- anti-CdI2-type Ti2O, -4.5% biaxial strain in the (0001) plane: GFN1-xTB (tight binding) (remark: without LO-TO splitting) highest zone-center phonon frequency 354 cm-1
- Mn-Sn compound Mn3Sn (space group P6_3/mmc), spins alternating (0001) planes: PBEsol density 8.847 g/cm³, mean distance to the nearest neighbour 2.522 Å
- full-Heusler AlFe2Ta: PBE volume 13.0 Å³/atom
- Sr2ZrO4 (strontium zirconium oxide) (space group Pbam), -0.5% biaxial strain in the (010) plane: PBE computed band gap 3.58 eV
- Fe-Pt-Pd compound Fe9PtPd2 (space group Cmmm), +5.4% shear strain between [100] and [010]: LDA density of states within about 0.4 eV of the Fermi level 1.386 states/eV per atom, spin polarisation near the Fermi level -16.28 %, largest spin moment on one atom 2.520 μB
- LaYO3 (lanthanum yttrium oxide) (space group P3m1), -3.6% biaxial strain in the (11-20) plane: PBE computed band gap 3.96 eV
- BaCaF4 (space group R-3m): PET-MAD-S 1.6+D3(BJ) (machine-learned potential) volume 16.4 Å³/atom
- Hf6O (hafnium oxide) (space group P-31c), +1% biaxial strain in the (0001) plane: r2SCAN strain normal to the (0001) plane -0.549 %
- Au-In-Sn-Bi compound Au6In4SnBi (space group C2/m), -2.4% biaxial strain in the (010) plane: PBE longest distance from Au to its first shell of neighbours 3.156 Å, strain normal to the (010) plane 2.996 %
- SnReSe4 (space group P3m1): LDA density of states within about 0.2 eV of the Fermi level 0.575 states/eV per atom, spin polarisation near the Fermi level 32.79 %, largest spin moment on one atom 0.645 μB
- Ni2KPBr (space group I4mm): PBE formation energy -0.48 eV/atom
- Hf-Tc-Fe compound Hf2TcFe3 (space group P6_3/mmc): PBE net magnetic moment 0.00 μB/atom
- PbTi2Li4SiO10 (space group P-4m2): r2SCAN hole mass (harmonic mean over directions) 1.649 m_e
- MoSnS3Se (space group P3m1): r2SCAN+D3(BJ) volume 20.7 Å³/atom
- NiAs-type CrTe: r2SCAN density of states within about 0.2 eV of the Fermi level 0.352 states/eV per atom, spin polarisation near the Fermi level 98.36 %, largest spin moment on one atom 3.847 μB; vs experiment: ordered moment = 2.45 μB (NiAs type, for Cr)
- Fe3LiO2F6 (space group P2_1/c): r2SCAN net magnetic moment 0.00 μB/atom
- ordered Cd0.5Hg0.5S0.5Se0.5 (space group R3m), -3% biaxial strain in the (0001) plane: vdW-DF-cx volume 25.9 Å³/atom
- ordered W0.5Mo0.5S2 (space group R3m), +2% uniaxial strain along [11-20]: SevenNet-l3i5+D3(BJ) (machine-learned potential) energy relative to the unstrained cell 3.209 meV/atom, uniaxial stress, positive in tension 2.989 GPa
- ReWMo2O12 (rhenium tungsten molybdenum oxide) (space group I4mm), +2.4% uniaxial strain along [001]: MACE-MPA-0 (machine-learned potential) volume 14.7 Å³/atom
- Y3Sc3InN7 (space group R3m), +1.5% biaxial strain in the (0001) plane: PET-OMat-S (machine-learned potential) energy relative to the unstrained cell 6.803 meV/atom, mean in-plane stress, positive in tension 5.461 GPa
- ordered PbGe1.5Si3.5 (space group Cm): r2SCAN formation energy 0.20 eV/atom
- tetragonal perovskite TiPbO3: PBE0 computed band gap 3.97 eV
- Nb5HfC3N3 (space group Cm): PET-OMAD-S (machine-learned potential) bulk modulus 275 GPa
- In2GeSiO7 (space group Cm), +1.5% uniaxial strain along [100]: r2SCAN mean electron effective mass 0.32 m_e